First-principles data

| Crystal | Space group | Functional | Formation energy [eV per atom] |
|---|---|---|---|
| orthorhombic Hf2V2CN3 | Pmm2, no. 25 | r2SCAN meta-GGA | -1.36 |